Task: estimate the rVV10 result for C12H4F4Cl2O2 in P-1.
Answer: volume 12.3 Å3/atom

Task: estimate the r²SCAN+SOC result for SnNbTiHf in P4mm, tetragonal (+1.6% biaxial strain in the (001) plane, other dimensions held).
Answer: N(E) within ~0.2 eV of E$_{F}$ 0.662 states/eV per atom, mean Fermi speed 3.756 10⁵ m/s, energy difference ΔE with respect to the unstrained lattice 8.571 meV per atom and direction-averaged in-plane stress σ$_{ip}$ (positive for tension) 4.252 GPa

Task: estimate the LDA result for Fe$_{3}$VTa$_{2}$ in R$\bar{3}$m, rhombohedral.
Answer: magnetic moment per atom 0.00 μB/atom

Task: estimate the PBEsol result for SrIr2In9 in P6/mmm (+1.2% biaxial strain in the (11-20) plane).
Answer: volume 24.3 Å3/atom